With r2SCAN+rVV10, we obtain for AlMoB MAB phase(001) surface [#63] (6.2 Å film) a work function of 4.51 eV.